{"formula": "Ti at the Σ5 (210)[001] symmetric tilt grain boundary in fcc Rh", "case": "substituting on the most compressed Rh site, one solute atom per 0.81 nm²", "xc": "r²SCAN", "remark": "this method missed its lab check", "segregation energy relative to a substitutional site in bulk Rh (negative = favorable segregation) [eV]": -0.07}